rev-vdW-DF2//r2SCAN+rVV10 predicts that the reaction O-H* + O-SiH2(NEt2)* → (O)2SiH2* + HNEt2 (later ligand exchange; following O-H* + SiH2(NEt2)2 → O-SiH2(NEt2)* + HNEt2; the grafted Si is bonded to one O of the surface) on (101)-oriented alpha-cristobalite SiO2 with a silanol number of 4.9 OH/nm2 (all single silanols) (1.63 nm² supercell) (remark: r2SCAN+rVV10 missed its lab check on barriers) has an E_a of 0.58 eV and an E_a,rev from an intermediate of 0.80 eV.
PBEsol on rescaled r2SCAN geometries gives Br at a vacancy trap on the Ir sublattice of AlIr (space group Pm-3m, No. 221) (8 Al and 5 Ir around the bromine atom) (remark: not checked against measurements; the real crystal is probably full of vacancies, unlike this ideal one; the small cell strains the interstitial, raising its energy) a ZPE-uncorrected E_bind(Br_i–vacancy) with attraction taken as positive of 5.40 eV and a zero-point-corrected vacancy binding energy E_bind of interstitial Br (ZPE from r2SCAN, positive when binding is favorable) of 5.43 eV.
r2SCAN on HSE06 geometries gives the Mg-S pair (Mg(Si)–S(C)) in 4H-silicon carbide (in 4H, q=+1, spin 1/2, on quasi-cubic (k) sites of both C and Si, approx. C1 point symmetry) an integrated spin density summed over all C sites of 0.93 electrons, an integrated spin density summed over all Mg sites of 0.05 electrons, an integrated spin density summed over all S sites of 0.01 electrons and an integrated spin density summed over all Si sites of 0.02 electrons.
r2SCAN-D4/SMD//B3LYP-D4 gives the aqueous cleavage of the Si-O bond of Si-OH at a corner of the cube Si8O12, whose other corners bear H (a cluster model of SiO2) by OH⁻ (3 further explicit waters, etchant at 1 mol/L, associative path) (remark: this method missed its lab check) a Gibbs free energy of the reactant complex relative to the separated reactants at 25 °C of -21.0 kJ/mol, a Gibbs free energy of the first transition state (Si-O bond formation and H transfer) relative to the separated reactants at 25 °C of 43.6 kJ/mol, a Gibbs free energy of the intermediate (adduct) relative to the separated reactants at 25 °C of 8.1 kJ/mol, a ΔG‡ of the second TS (Si–O scission with H transfer, 25 °C) measured from the separated reactants of 43.3 kJ/mol and a relative Gibbs energy of the post-reaction complex (25 °C, separated reactants as zero) of -20.9 kJ/mol.
DFT-PBEsol predicts that randomly distributed Co vacancies in Co2Si (dicobalt silicide) (space group Pnma, No. 62) (defect concentration 5% on the Co sublattice, 3.1 per 100 sites overall, FM starting configuration) (remark: any ferromagnetism of this host is weak, and may not be real) has a mean absolute local magnetic moment of 0.12 μB and a highest absolute value of the atom-resolved magnetic moments m_i of 0.49 μB.
DFT-PBEsol predicts that the band of the scissor of NH2 bonded to Si (6 modes per cell) at the reacting site before the step N-H* + HfCl4 → N-HfCl3* + HCl on β-Si3N4(10-10) with 4.5 NH2/nm² and 4.5 NH/nm² (cell area 1.3 nm²) (remark: not checked against measurements) has an integrated IR absorption intensity per cell, polarised along the surface normal of 110 km/mol.
transition-state theory on r2SCAN+rVV10 predicts that one triplet O2 molecule in a-CaMgSi2O6 (one amorphous cell, at the diffusion path's bottleneck, nearest atom 1.91 Å from its center in the gas-free matrix, minimum penetrant–matrix distance O–Mg 2.16 Å) (remark: not checked against measurements; a learned potential made the glass; bonds of the glass change; the search can miss sites where the gas takes an electron or reacts; what the saddle joins is unconfirmed; one of the path's saddles is unconfirmed, so the barrier may be too low; the top is approximate, as no saddle converged; uncertain by an order of magnitude or more; a real film may be far more permeable) has a log10 P at 25 °C for that cell (dilute-gas permeability P in mol/(m·s·Pa)) of -41.6, a log10 P at 200 °C for that cell (dilute-gas permeability P in mol/(m·s·Pa)) of -31.9, a log10 P at 400 °C for that cell (dilute-gas permeability P in mol/(m·s·Pa)) of -26.9 and a log10 P at 900 °C for that cell (dilute-gas permeability P in mol/(m·s·Pa)) of -21.8.
DFT (r2SCAN) predicts that Cl migration by the interstitial mechanism in ZrSiO4 (space group I41/amd) (path: the lowest for long-range travel along one line, charge +1) (remark: a rival form or path lies close; not checked against measurements) has a diffusion barrier at -1.5% volume change under isotropic (hydrostatic) strain of 0.349 eV, a diffusion barrier at +1.5% volume change under isotropic (hydrostatic) strain of 0.201 eV, a migration energy at -2% biaxial strain in the (001) plane of 0.539 eV, a migration energy at +2% biaxial strain in the (001) plane of 0.062 eV, a migration energy at -1% strain under uniaxial stress along [100], most favorable orientation of 0.262 eV and a migration energy at +1% strain under uniaxial stress along [100], most favorable orientation of 0.148 eV.
HISS predicts that V_O with added N near the a-Hf0.5Zr0.5O2/a-SiO2 interface (distance from interface 1 into the amorphous Hf0.5Zr0.5O2: 1.2 Å) (remark: one site in one model; a metastable level in HSE06; the defect moves or rebonds away from this site; includes a wider rearrangement of the stack; the same calculation in HSE06 missed its lab check) has an ε(+1/0) − E_VBM, a-Hf0.5Zr0.5O2 of 2.19 eV.
DFT (r2SCAN) gives a Ga atom (bonded to 5 O; 3.59 Å from the defect) at an O vacancy holding one H (charge -1; as H on metal; the missing O was bonded to 2 Ga and 1 Zn; nearest metals Ga at 1.6 Å, Zn at 1.8 Å, Ga at 3.1 Å, Zn at 3.4 Å and Ga at 3.5 Å) in amorphous Ga-Zn-O with Ga:Zn = 2:1 (remark: such values missed their lab check; a learned potential made the glass; metals trap two of the electrons) a ⁷¹Ga NMR quadrupolar coupling parameter C_Q of 12.5 MHz and an asymmetry parameter η of the electric field gradient tensor of 0.45.
DFT (r2SCAN) gives the vacancy-H pair (V(As)–H(i)) in AlAs (aluminum arsenide) (0 charge state, C_2v configuration) (remark: the cell may be too small; may depend on the cell's size and k-points) an average H–Al bond length over 2 bonds to the defect H of 1.835 Å and a total spin magnetic moment of 0 μB.
hybrid DFT (HSE06) predicts that a silicon dangling bond back-bonded to three N atoms with an Br atom added, near the interface of Si3N4 on the polar faces of GaN (1.0 Å inside the a-Si3N4 layer, measured from interface 2 with the N-face (000-1) of GaN) (remark: one site in one model; the defect moves or rebonds away from this site) has a total spin magnetisation in charge state +1 of 1 μB, a shortest bond length of the Br atom, to Si, charge state +1 of 2.250 Å, a net atomic charge on the Br atom from IAO population analysis, charge state +1 of -0.09 e and a largest Hirshfeld-projected spin on any one atom, an N atom, charge state +1 of 0.66 μB.
optB86b-vdW predicts that bilayer MoSSe along the AbA BcB → AbA CaC sliding path (bottom layer Se-Mo-S, top layer S-Mo-Se, read upward) (layers pressed together at 4 GPa, registry given from bottom to top, anions as capital letters) (remark: not checked against measurements; sensitive to the choice of valence shells) has a line energy of a shear domain wall in the Frenkel-Kontorova model of 1.454 eV/nm, a tensile DW energy (FK model) of 2.334 eV/nm and a tensile domain-wall width w from the Frenkel-Kontorova (FK) model of 3.91 nm.
PBEsol on r2SCAN geometries gives Mo diffusion by exchange with a vacancy in AlCTa2 (space group P6_3/mmc, No. 194) (substitutional on the Al site, paired with V_Al) (remark: the same calculation in r2SCAN missed its lab check) a Q at fixed vacancy concentration of 1.32 eV.
PW6B95-D3(BJ)//ωB97X-D3(BJ) predicts that the vapor-phase ligand metathesis of WO(CH3)2F2 with Al(CH3)3 giving WO(CH3)3F and Al(CH3)2F (remark: not checked against measurements) has a H(TS) − ΣH(isolated starting reactants) at 298 K for step 2 of 2 on the singlet path of -77.6 kJ/mol.
rev-vdW-DF2 predicts that the band of the antisymmetric C-H stretch of CH3 bonded to C (6 modes per cell) at the reacting site after the step N-H* + Hf(NEtMe)4 → N-Hf(NEtMe)3* + HNEtMe on 2×1-reconstructed (100) face of silicon with each row consisting of identically oriented NH2–Si–Si–H dimers (cell area 1.2 nm²) (remark: the product may have lower forms) has an intensity-weighted mean harmonic frequency of 2998 cm⁻¹.
HISS gives Sc on Hf's site next to a vacancy of O in monoclinic HfO2 (space group P21/c) (on the O site with 4 Hf neighbours at a mean 2.20 Å, net spin 0 μB at charge -1 and 1 μB at charge -2) (remark: the pair isn't bound at some charges; such values missed their lab check) an optical ionization energy (vertical) for electron detrapping from charge -2 of 1.07 eV.
optB88-vdW//rev-vdW-DF2 gives AlCl3 adsorbed on the PF3-precovered (3.3 nm⁻²), Al/Co-terminated CoAl(110) surface (surface cell area 0.91 nm²) (remark: the same calculation in rev-vdW-DF2 missed its lab check on clean surfaces) an E_ad (negative = bound) of -1.92 eV.
r2SCAN+rVV10 gives (Mg, Ti)-codoped w-GaN with Mg on 16.7% and Ti on 16.7% of cation sites (film orientation (0001), +2% biaxial strain, Ga32Mg8Ti8N48 simulation cell, one quasi-random structure) (remark: not checked against measurements) a √(C_33^D/ρ) of 7.30 km/s.
r2SCAN ΔSCF on r2SCAN+rVV10 geometries gives an O atom (bonded to H and C, and to La of the surface; donating an H bond to O) of intact adsorbed hexafluoroacetylacetone (enol) on hexagonal La2O3(0001) hydroxylated to 10.0 OH groups/nm² (adsorbate coverage of 0.83 per nm²) (remark: its lab check passed, but had no case like this; one of several forms of this termination; the surface is metastable, as it has a lower form; the substrate's O line converged slowly; a bond of the surface opens; a little less sure, as it converged slowly) an O 1s relative binding energy (substrate line set to zero) of 4.14 eV and a core-hole screening contribution to the O 1s BE shift relative to the substrate signal of 1.75 eV.
hybrid DFT (HSE06) gives interstitial Zn in zinc-blende SiGe (space group F-43m) (an ordered alloy, charge +1, spin 1/2, about Td symmetry, nucleus: Ge with 4 Si at 2.40 to 2.41 Å, 4.9 Å from the atom with the most spin, mean of 4 alike) (remark: the isotropic part lacks core polarization) an isotropic ⁷³Ge hyperfine constant of -29.3 MHz and an anisotropic ⁷³Ge hyperfine coupling constant b (A∥ = a + 2b) of -2.03 MHz.
DLPNO-CCSD(T)/CBS//B3LYP-D4 plus ωB97M-V/SMD solvation gives water-induced Si–H scission in the Si model cluster Si(SiH3)3-H under aqueous conditions (no explicit water beyond the model, etchant concentration 1 mol·L⁻¹, direct mechanism, no adduct formed) (remark: this method missed its lab check) a Gibbs free energy of the reactant complex relative to the separated reactants at 25 °C of 11.4 kJ/mol, a Gibbs energy of activation Δ‡G from separated reactants (silicon–oxygen bond formation, silicon–hydrogen bond cleavage and hydrogen transfer, T = 25 °C) of 203.4 kJ/mol and a relative Gibbs energy of the post-reaction complex (25 °C, separated reactants as zero) of -18.6 kJ/mol.
r2SCAN+rVV10 predicts that an m-Hf0.5Zr0.5O2 (-111) slab in vacuum (P21/c, 6 cation layers) (Hf/Zr alternate-plane ordering, clean, 1 Ca-for-Hf substitution and 1 V_O per 44 Å² surface unit cell, dopants in the surface cation plane) (remark: not checked against measurements) has a mean Δ bond vector, doped vs undoped, in cation layer 1 from the dopant-side face of 0.42 Å, a mean Δ bond vector, doped vs undoped, in cation layer 2 from the dopant-side face of 0.08 Å, a mean Δ bond vector, doped vs undoped, in cation layer 3 from the dopant-side face of 0.02 Å, a mean Δ bond vector, doped vs undoped, in cation layer 4 from the dopant-side face of 0.01 Å, a mean Δ bond vector, doped vs undoped, in cation layer 5 from the dopant-side face of 0.01 Å and a mean Δ bond vector, doped vs undoped, in cation layer 6 from the dopant-side face of 0.00 Å.
LAK on r2SCAN geometries predicts that a Ga atom (bonded to 5 O; 3.00 Å from the defect) at an O vacancy holding two H (charge 0; as two H on metals; the missing O was bonded to 1 In and 2 Ga; nearest metals Ga at 2.0 Å, In at 2.0 Å, Ga at 2.4 Å, Ga at 3.0 Å and Ga at 3.2 Å) in amorphous In-Ga oxide (In:Ga = 1:5) (remark: such values missed their lab check; a learned potential made the glass) has a ⁷¹Ga NMR quadrupolar coupling parameter C_Q of 42.7 MHz.